DFT results

Q: What does r²SCAN with spin–orbit coupling give for β-CuGaO₂ (remark: The undoped crystal's own electrons and holes change the coefficient by 10 μV/K or more up to 10²⁰ per cm³ at 600 K and up to 10²¹ at 900 K, and the second set's often at heavier doping and lower temperature too. Those values, of which some even have their sign reversed, hang on the gap, and on giving electrons and holes the same relaxation time. r2SCAN usually makes a gap too narrow. HSE06 gives these bands a gap of 1.53 eV; The holes are so heavy that they may hop rather than move in bands, which the calculation assumes)?
A: The thermoelectric power of the undoped crystal parallel to the a axis at 300 K is -819 uV/K, the thermoelectric power of the undoped crystal parallel to the a axis at 600 K is -423 uV/K, the thermoelectric power of the undoped crystal parallel to the a axis at 900 K is -300 uV/K, the intrinsic b-axis thermopower at 300 K is -820 uV/K, the intrinsic b-axis thermopower at 600 K is -418 uV/K and the intrinsic b-axis thermopower at 900 K is -289 uV/K.

Task: estimate the DFT-r2SCAN result for RhSi (P2₁/c, no. 14).
Answer: avg. on-site spring constant k of Rh 232 N/m and avg. on-site spring constant k of Si 174 N/m

Task: estimate the HSE06 with spin–orbit coupling result for conduction electrons in Li₂B₁₀H₁₀ (P6₄22, no. 181).
Answer: thermoelectric power at 600 K and a carrier density of 1e+18 cm⁻³ -709 uV/K, thermoelectric power at 600 K and a carrier density of 1e+19 cm⁻³ -511 uV/K, thermoelectric power at 600 K and a carrier density of 1e+20 cm⁻³ -313 uV/K and thermoelectric power at 600 K and a carrier density of 1e+21 cm⁻³ -120 uV/K

Task: estimate the r²SCAN with spin–orbit coupling result for conduction electrons in Cd₅ZnO₆ (C2/m, no. 12) (remark: The undoped crystal's own electrons and holes change the coefficient by 10 μV/K or more up to 10¹⁸ per cm³ at 300 K, up to 10¹⁹ at 600 K and up to 10¹⁹ at 900 K, and the second set's often at heavier doping and lower temperature too. Those values hang on the gap, and on giving electrons and holes the same relaxation time. r2SCAN usually makes a gap too narrow. HSE06 gives these bands a gap of 1.02 eV).
Answer: largest ratio of power factor to scattering time at 600 K with a thermopower of at least 100 μV/K in magnitude 3.8 ×10¹⁰ W/(m K² s)